Calculated properties

formula & case & functional & remark & result \\
\hline
MoSe$_{2}$ (2H polytype, P63/mmc) containing 6.7×10²⁰ Ta atoms per cm³ on 4.17% of its Mo lattice sites & periodically doped bulk layered solid, neutral dopants, cell held at the pristine r2SCAN+rVV10 size and shape, no spin-orbit interaction & LAK on r²SCAN+rVV10 geometries & the same calculation in HSE06 missed its lab check & theoretical change in the band gap on doping (between the host-like band edges) -0.033 eV \\
Fd-3m Si with [Bi_Si] = 1.5×10²¹ cm⁻³ (3.12% of lattice sites) & periodically repeated neutral dopants, lattice constants fixed at the undoped r2SCAN values, no SOC & HSE06 on r²SCAN geometries & this method missed its lab check & theoretical change in the band gap on doping (between the host-like band edges) -0.167 eV \\
c-Ge (Fd-3m) at a substitutional C doping level of 3.4×10²⁰ cm⁻³ (atomic fraction 0.781%) & periodic neutral impurities, r2SCAN lattice of the undoped host, spin-orbit coupling neglected, conduction band minimum taken at the L point & LAK on r²SCAN geometries & the same calculation in HSE06 missed its lab check; other states lie between the host-like edges & theoretical change in the band gap on doping (between the host-like band edges) -0.049 eV \\
hexagonal ZnO (P63mc) with Zr substituting for 2.78% of the Zn atoms (1.2×10²¹ cm⁻³) & periodically repeated neutral dopants, lattice constants fixed at the undoped r2SCAN values, no SOC & r²SCAN & the same calculation in HSE06 missed its lab check & theoretical change in the band gap on doping (between the host-like band edges) -0.039 eV \\
GaAs (space group F-43m) doped with 8.1×10²⁰ cm⁻³ Cd occupying 3.7% of the Ga sublattice & periodically repeated neutral dopants, lattice constants fixed at the undoped r2SCAN values, no SOC & HSE06 on r²SCAN geometries & this method missed its lab check & theoretical change in the band gap on doping (between the host-like band edges) -0.126 eV \\
monoclinic β-Ga$_{2}$O$_{3}$ (C2/m) with 1.67% of the Ga atoms replaced by Hf (6.3×10²⁰ cm⁻³) & periodic supercell, dopant charge state q = 0, site next to 6 O, undoped r2SCAN cell parameters, SOC not included & r²SCAN & the same calculation in HSE06 missed its lab check & theoretical change in the band gap on doping (between the host-like band edges) 0.043 eV \\
InGaZnO4 (R3m) with Nb on 25% of the Ga sites (3.1×10²¹ cm⁻³) & crystal with Ga and Zn in separate layers, periodic array of neutral dopants, at the undoped r2SCAN lattice, site symmetry m, no spin-orbit coupling & HSE06 on r²SCAN geometries & this method missed its lab check; another form is close in energy, and other methods may prefer it & theoretical change in the band gap on doping (between the host-like band edges) -0.056 eV \\
Hf-doped ZnO (P63mc, 1.39% of Zn sites substituted, 5.9×10²⁰ cm⁻³) & periodically repeated neutral dopants, lattice constants fixed at the undoped r2SCAN values, no SOC & LAK on r²SCAN geometries & the same calculation in HSE06 missed its lab check & theoretical change in the band gap on doping (between the host-like band edges) -0.020 eV \\
c-Si (Fd-3m) at a substitutional Sn doping level of 7.7×10²⁰ cm⁻³ (atomic fraction 1.56%) & periodically repeated neutral dopants, lattice constants fixed at the undoped r2SCAN values, no SOC & HSE06 on r²SCAN geometries & this method missed its lab check & theoretical change in the band gap on doping (between the host-like band edges) -0.041 eV \\
GaAs (space group F-43m) doped with 3.4×10²⁰ cm⁻³ Be occupying 1.56% of the Ga sublattice & periodically repeated neutral dopants, lattice constants fixed at the undoped r2SCAN values, no SOC & r²SCAN & the same calculation in HSE06 missed its lab check & theoretical change in the band gap on doping (between the host-like band edges) 0.011 eV \\
3C-SiC (F-43m) containing 1.5×10²¹ cm⁻³ of substitutional P_Si (3.12% of the Si sublattice) & periodically repeated neutral dopants, lattice constants fixed at the undoped r2SCAN values, no SOC & TASK on r²SCAN geometries & the same calculation in HSE06 missed its lab check & theoretical change in the band gap on doping (between the host-like band edges) -0.039 eV \\
GaAs (space group F-43m) doped with Te to 1.4×10²¹ cm⁻³ (6.25% substitution of As) & periodically repeated neutral dopants, lattice constants fixed at the undoped r2SCAN values, no SOC & HSE06 on r²SCAN geometries & this method missed its lab check & theoretical change in the band gap on doping (between the host-like band edges) 0.056 eV \\
cubic SiC (3C, F-43m) doped with 4.5×10²⁰ cm⁻³ Sn (0.926% of the Si sites) & periodically repeated neutral dopants, lattice constants fixed at the undoped r2SCAN values, no SOC & LAK on r²SCAN geometries & the same calculation in HSE06 missed its lab check & theoretical change in the band gap on doping (between the host-like band edges) -0.006 eV \\
InP (space group F-43m) doped with 6.1×10²⁰ cm⁻³ Be occupying 3.12% of the In sublattice & ordered neutral dopants, r2SCAN+rVV10 lattice parameters of the pristine host, spin-orbit coupling neglected & TASK on r²SCAN geometries & the same calculation in HSE06 missed its lab check & theoretical change in the band gap on doping (between the host-like band edges) -0.001 eV \\
beryllium-doped R3m InGaZnO$_{4}$ with a dopant concentration of 3.1×10²¹ cm⁻³ (25% of the zinc sites) & layered Ga/Zn ordering, periodically repeated neutral impurities, r2SCAN lattice of the pure host crystal, spin-orbit coupling not included & LAK on r²SCAN geometries & the same calculation in HSE06 missed its lab check & theoretical change in the band gap on doping (between the host-like band edges) 0.210 eV \\
4H-SiC (P63mc) with Te on 1.56% of the Si sites (7.6×10²⁰ cm⁻³) & periodic array of neutral dopants, site beside 4 C (hexagonal), at the undoped r2SCAN lattice, site symmetry 3m, no spin-orbit coupling & HSE06 on r²SCAN geometries & not checked against measurements; another form is close in energy, and other methods may prefer it; other states lie between the host-like edges & theoretical change in the band gap on doping (between the host-like band edges) 0.010 eV; theoretical gap between the doped cell's filled and empty bands (at the sampled k-points) 1.013 eV \\
ZnO (P63mc) with In on 1.39% of the Zn sites (5.9×10²⁰ cm⁻³) & periodic array of neutral dopants, at the undoped r2SCAN lattice, no spin-orbit coupling & LAK on r²SCAN geometries & the same calculation in HSE06 missed its lab check & theoretical change in the band gap on doping (between the host-like band edges) -0.065 eV \\
InP (F-43m) with Si on 3.12% of the P sites (6.1×10²⁰ cm⁻³) & periodic array of neutral dopants, at the undoped r2SCAN+rVV10 lattice, no spin-orbit coupling & r²SCAN & the same calculation in HSE06 missed its lab check & theoretical change in the band gap on doping (between the host-like band edges) -0.058 eV \\
calcium-doped R3m InGaZnO$_{4}$ with a dopant concentration of 3.1×10²¹ cm⁻³ (25% of the zinc sites) & layered Ga/Zn ordering, periodically repeated neutral impurities, r2SCAN lattice of the pure host crystal, spin-orbit coupling not included & LAK on r²SCAN geometries & the same calculation in HSE06 missed its lab check & theoretical change in the band gap on doping (between the host-like band edges) 0.404 eV \\
Si (Fd-3m) with As on 1.85% of the Si sites (9.2×10²⁰ cm⁻³) & periodic array of neutral dopants, at the undoped r2SCAN lattice, no spin-orbit coupling & TASK on r²SCAN geometries & the same calculation in HSE06 missed its lab check & theoretical change in the band gap on doping (between the host-like band edges) -0.020 eV \\
fluorine-doped SnO$_{2}$ (space group P42/mnm) with 3.12% of the oxygen substituted (1.7×10²¹ dopant atoms/cm³) & periodically repeated neutral dopants, lattice constants fixed at the undoped r2SCAN values, no SOC & HSE06 on r²SCAN geometries & this method missed its lab check & theoretical change in the band gap on doping (between the host-like band edges) -0.219 eV \\
4H-SiC (space group P6₃mc) with 1.56% of the C atoms replaced by Sn (7.6×10²⁰ cm⁻³) & neutral dopants periodically arranged on hexagonal sites (4 Si neighbors, symmetry 3m), undoped lattice constants from r2SCAN, SOC omitted & r²SCAN & the same calculation in HSE06 missed its lab check; another form is close in energy, and other methods may prefer it; other states lie between the host-like edges & theoretical change in the band gap on doping (between the host-like band edges) 0.106 eV \\
InGaZnO4 (R3m) with Sn on 6.25% of the Ga sites (7.7×10²⁰ cm⁻³) & crystal with Ga and Zn in separate layers, periodic array of neutral dopants, at the undoped r2SCAN lattice, no spin-orbit coupling & r²SCAN & the same calculation in HSE06 missed its lab check & theoretical change in the band gap on doping (between the host-like band edges) -0.095 eV \\
Al-doped Si$_{3}$Ge (P-4m2, 3.12% of Ge sites substituted, 3.8×10²⁰ cm⁻³) & ordered alloy, periodically repeated neutral dopants, lattice constants fixed at the undoped r2SCAN values, no SOC & TASK on r²SCAN geometries & the same calculation in HSE06 missed its lab check & theoretical change in the band gap on doping (between the host-like band edges) -0.034 eV \\